Simulation summary

1. the gas-phase dissociation Se(iPr)⁻ → Se⁻ + iPr: ωB97M-V//ωB97X-D3(BJ) (remark: not checked against measurements) dissociation energy at 0 K 2.36 eV
2. the gas-phase dissociation IrOF3⁻ → IrOF2⁻ + F: ωB97M-V//ωB97X-D3(BJ) (remark: not checked against measurements; a ground state's spin is unsure) dissociation energy at 0 K 4.06 eV
3. the gas-phase dissociation AlBr3(PMe3)⁻ → AlBr3⁻ + PMe3: ωB97M-V//ωB97X-D3(BJ) (remark: not checked against measurements) dissociation energy at 0 K 0.28 eV
4. decomposition of gaseous BH(NH3)⁻ (loosely associated fragments) into neutral B(NH3) and the H⁻ anion: ωB97M-V//ωB97X-D3(BJ) (remark: not checked against measurements; the ion is at best metastable; a dipole-bound anion wouldn't show in this basis) dissociation energy at 0 K 2.67 eV